First-principles data

- As vacancy in the interfacial region between HfO2 and the In-terminated InAs(001) substrate, 5.0 Å from interface 1 toward the InAs bulk, top cation-terminated (001) InAs/HfO2 boundary, bonds to 4 In: HSE06 (remark: one site in one model; one charge is only metastable; this method missed its lab check; includes rebonding) vertical level above valence band of InAs (charge +2 to +3) -0.48 eV, relaxation energy after the vertical transition (charge +2 to +3) 0.82 eV, mass-weighted displacement ΔQ between the charge states (+3/+2) 10.2 amu^½ Å